Computed values

Calculations on ordered Mg₀.₅Cd₀.₂₅Zn₀.₂₅O (space group I4̄2m, tetragonal) (300 K) with DFT-r2SCAN yield a lattice thermal conductivity along the a axis within a single 100 nm grain of 14 W m⁻¹ K⁻¹, a grain-interior phonon thermal conductivity parallel to b at 100 nm grain size of 14 W m⁻¹ K⁻¹ and a lattice contribution to the thermal conductivity along c within one grain of size 100 nm of 6.7 W m⁻¹ K⁻¹.